{"formula": "GaRh4SiZn2", "sg": "P4/mmm, #123", "xc": "DFT-r2SCAN", "ħω_p (intraband, unscreened) [eV]": 4.88, "lowest plasmon energy [eV]": 19.92, "solar absorptance of an opaque sample [%]": 47, "VLT (10 nm film) [%]": 25, "hyperbolic spectral bandwidth Δ(ħω) [eV]": 0.00, "mean ε2 over 800–2500 nm (interband only, no Drude term)": 18}
{"formula": "Au2BaGa5", "sg": "Immm, #71", "xc": "DFT-r2SCAN", "ħω_p (intraband, unscreened) [eV]": 4.75, "smallest eigenvalue of the unscreened plasma frequency tensor [eV]": 4.25, "lowest plasmon energy [eV]": 12.70, "LSPR quality factor −ε′/ε″ (λ = 633 nm)": 0.28, "solar absorptance of an opaque sample [%]": 33, "VLT (10 nm film) [%]": 16}